With DD-PBE0 on HSE06 geometries, we obtain for substitutional Y on the Si site in β-Si3N4 (charge 0, spin 1/2, about Cs symmetry, nucleus: Si with 4 N at 1.65 to 1.78 Å, 3.72 Å from the atom with the most spin, mean of 2 alike) a Voronoi atomic spin population ρ of 0.000 electrons. Calculations on Au on Si's site in ZrSiO4 (I41/amd) with r2SCAN with HSE06 band edges (remark: such peaks were too low in GaN) yield a luminescence band maximum for radiative capture of a hole by the defect with charge -2 of 2.48 eV. Calculations on Ta (single atom) / free-standing pristine 1L 1H-NbS2 (at the site where it adsorbs) with rev-vdW-DF2 (remark: the same calculation in r2SCAN+rVV10 missed its lab check) yield a magnitude of z relative to the sheet midplane of 2.22 Å. With transition-state theory on ωB97M-V//r2SCAN+rVV10 with a CCSD(T) cluster correction, we obtain for the reaction O-InMe2* + NH3 → O-InMe(NH2)* + CH4 (co-reactant's ligand exchange; following O-H* + InMe3 → O-InMe2* + CH4; the grafted In is bonded to one O and one OH of the surface) on α-cristobalite SiO2(101) with 4.9 single Si-OH groups per nm² (1.63 nm² supercell) (remark: r2SCAN+rVV10 missed its lab check on barriers) a log10 of the reaction rate per free site in s⁻¹ from the gas at 1 Torr and 200 °C of -2.8, a log10 of the reaction rate per free site in s⁻¹ from the gas at 1 Torr and 300 °C of -1.9, a log10 of the reaction rate per free site in s⁻¹ from the gas at 1 Torr and 400 °C of -1.3, a base-10 logarithm of the rate constant (s⁻¹) at 100 °C, with the adsorbed state as the initial state of -4.7, a base-10 logarithm of the rate constant (s⁻¹) at 200 °C, with the adsorbed state as the initial state of -1.2 and a base-10 logarithm of the rate constant (s⁻¹) at 300 °C, with the adsorbed state as the initial state of 1.0. Calculations on an O atom (bonded to 3 In and 1 Zn at 2.00 to 2.20 Å) in a-InGaZnO4 cooled at a rate of 270 × 10¹² K/s (melt-quench model no. 3, without defects) with HSE06 on r2SCAN geometries (remark: such values missed their lab check; a learned potential made the glass) yield a ¹⁷O QCC (C_Q) of 3.54 MHz. With PBEsol + Boltzmann transport with a constant mean free path, we obtain for ZrLiSe2 (P-3m1, trigonal) (relaxed using the r2SCAN functional) (remark: the same calculation in r2SCAN missed its lab check; the lattice has imaginary phonons at 295 K in one or more functionals; so anisotropic that a polycrystal's value can lie far from the mean) an apparent carrier concentration from the magnitude of the mean Hall coefficient at 295 K of 2.65 ×10²² cm⁻³ and a Hall mobility μH at 295 K per nanometer of mean free path of 1.35 cm² V⁻¹ s⁻¹. Calculations on Pca2₁ HfO2 with La on 6.25% and Ta on 6.25% of the cation sites (zero pressure, one Hf28La2Ta2O64 SQS) with r2SCAN+rVV10 (remark: not checked against measurements) yield a B_VRH of 216 GPa and a VRH shear modulus of 111 GPa. Calculations on wurtzite AlN with Lu on 33.3% of the cation sites ((0001) film at -1% biaxial strain, one quasi-random Al32Lu16N48 cell) with r2SCAN+rVV10 yield an effective CN of Al of 4.0, a mean interatomic distance from Al to its bonded neighbors of 1.910 Å, an effective CN of Lu of 4.0, a mean interatomic distance from Lu to its bonded neighbors of 2.157 Å, an effective CN of N of 3.6 and a mean interatomic distance from N to its bonded neighbors of 1.955 Å.